Simulation summary

According to DFT (r2SCAN), full-Heusler Pd2TiSn has an E_form of -0.61 eV/atom.
According to DFT (r2SCAN), trigonal Mo11P (P-3m1) has an E_form of -0.01 eV/atom.
At the DFT (r2SCAN) level, BeGe5Sb2 (P-4m2) shows an E_form of 0.01 eV/atom.
According to r²SCAN+rVV10, MgNiFeSnSe4 (P4mm) has an E_form of -0.34 eV/atom.